Calculated properties

At the r2SCAN level, Si6TaVZr (space group P2) (+0.75% uniaxial strain along [010]) shows an average DOS within approximately ±0.2 eV of the Fermi level of 0.260 states/eV per atom, an E(ε) − E(0) of 0.982 meV/atom and a uniaxial stress (tension positive) of 3.012 GPa.
At the LDA level, WP (space group P-6m2) shows an average DOS within approximately ±0.2 eV of the Fermi level of 0.372 states/eV per atom, an average electron speed at the Fermi level of 6.949 10⁵ m/s, a Voigt–Reuss–Hill shear modulus of 155.8 GPa, an aggregate Young's modulus Y (VRH) of 391.0 GPa, a C11 of 404.2 GPa and a C12 of 149.3 GPa.
According to r2SCAN+rVV10, CoPbH3 (space group Cmcm) has an average DOS within approximately ±0.2 eV of the Fermi level of 0.440 states/eV per atom.
At the optB86b-vdW level, GaNaSeTe (space group P4/mmm) shows an average DOS within approximately ±0.2 eV of the Fermi level of 0.716 states/eV per atom and an average electron speed at the Fermi level of 2.858 10⁵ m/s.
At the r2SCAN level, CuPt-ordered InGaSb2 (space group R3m) (+2% biaxial strain in the (11-20) plane) shows an average DOS within approximately ±0.2 eV of the Fermi level of 0.011 states/eV per atom.
At the PBEsol level, SSb2Sc2SeTe4 (space group Imm2) (remark: doubtful) shows an average DOS within approximately ±0.2 eV of the Fermi level of 0.446 states/eV per atom.
At the LDA level, BiInN4Sc2 (space group P4/mmm) (+1% biaxial strain in the (001) plane) shows an average DOS within approximately ±0.2 eV of the Fermi level of 0.120 states/eV per atom.
At the PBE level, Fe3NiPdPt (space group P3m1) (on the lattice of Fe3CoPtNi) shows an average DOS within approximately ±0.2 eV of the Fermi level of 0.548 states/eV per atom, a spin polarization near the Fermi level of -23.05 % and a max. atomic spin moment ms of 2.703 μ_B.
According to SCAN, hexagonal NiSe (space group P63/mmc) has an average DOS within approximately ±0.2 eV of the Fermi level of 0.622 states/eV per atom and an average electron speed at the Fermi level of 4.219 10⁵ m/s.
At the PBE level, Co4Nb2TaTi (space group Amm2) shows an average DOS within approximately ±0.2 eV of the Fermi level of 0.917 states/eV per atom.
According to r2SCAN, D023 zirconium trialuminide (+2% biaxial strain in the (001) plane) has an average DOS within approximately ±0.2 eV of the Fermi level of 0.270 states/eV per atom, an E(ε) − E(0) of 11.20 meV/atom and an average in-plane stress (σxx + σyy)/2 (tensile > 0) of 4.910 GPa.
According to PBE, GaSiV6 (space group Pm-3) (-1.5% biaxial strain in the (001) plane) has an average DOS within approximately ±0.2 eV of the Fermi level of 1.574 states/eV per atom, a max. atomic spin moment ms of 0.000 μ_B, an E(ε) − E(0) of 5.024 meV/atom and an average in-plane stress (σxx + σyy)/2 (tensile > 0) of -3.918 GPa.
According to LDA, Ag2Hg (space group I4/mmm) has an average DOS within approximately ±0.2 eV of the Fermi level of 0.289 states/eV per atom and an average electron speed at the Fermi level of 11.73 10⁵ m/s.
At the PBE+D3(BJ) level, sulphur (S) (space group Pbam) (+1% uniaxial strain along [001]) shows an average DOS within approximately ±0.2 eV of the Fermi level of 0.502 states/eV per atom, an average electron speed at the Fermi level of 7.207 10⁵ m/s and a uniaxial stress (tension positive) of 2.375 GPa.
At the LAK level, C3GeSi3Sn (space group Cm) (+1% biaxial strain in the (100) plane) shows an average DOS within approximately ±0.2 eV of the Fermi level of 0.040 states/eV per atom.
At the rSCAN level, LaPt5 (space group P6/mmm) (remark: doubtful) shows an average DOS within approximately ±0.2 eV of the Fermi level of 0.697 states/eV per atom.
According to PW91, ordered Sn0.625Si0.375 (space group P3m1) (-1.5% biaxial strain in the (0001) plane) has an average DOS within approximately ±0.2 eV of the Fermi level of 0.166 states/eV per atom, an E(ε) − E(0) of 4.295 meV/atom and an average in-plane stress (σxx + σyy)/2 (tensile > 0) of -1.435 GPa.
According to PBE, CoNiO2 (space group R-3m) has an average DOS within approximately ±0.2 eV of the Fermi level of 0.684 states/eV per atom, an average electron speed at the Fermi level of 1.226 10⁵ m/s, a spin polarization near the Fermi level of -99.94 % and a max. atomic spin moment ms of 2.378 μ_B.
At the r2SCAN+rVV10 level, palladium ditelluride (PdTe2) (space group P-3m1) shows an average DOS within approximately ±0.2 eV of the Fermi level of 0.464 states/eV per atom and an average electron speed at the Fermi level of 6.758 10⁵ m/s.
At the PBEsol level, FePd3Cu3Al (space group P-4m2) (+1.6% biaxial strain in the (001) plane) shows an average DOS within approximately ±0.2 eV of the Fermi level of 0.656 states/eV per atom, a spin polarization near the Fermi level of -63.15 %, a max. atomic spin moment ms of 3.104 μ_B, an E(ε) − E(0) of 3.994 meV/atom and an average in-plane stress (σxx + σyy)/2 (tensile > 0) of 2.906 GPa.
According to PBEsol, CHfNV (space group R3m) has an average DOS within approximately ±0.2 eV of the Fermi level of 0.439 states/eV per atom and an average electron speed at the Fermi level of 4.087 10⁵ m/s.
At the PBEsol level, CSnTiV (space group P3m1) shows an average DOS within approximately ±0.2 eV of the Fermi level of 0.888 states/eV per atom and an average electron speed at the Fermi level of 1.844 10⁵ m/s.
According to PBEsol, Ba3Al2Si2 (space group Immm) (+1.5% biaxial strain in the (100) plane) has an average DOS within approximately ±0.2 eV of the Fermi level of 0.518 states/eV per atom, an E(ε) − E(0) of 3.334 meV/atom and an average in-plane stress (σxx + σyy)/2 (tensile > 0) of 1.160 GPa.
At the SCAN level, N2TiW (space group R-3m) shows an average DOS within approximately ±0.2 eV of the Fermi level of 0.516 states/eV per atom.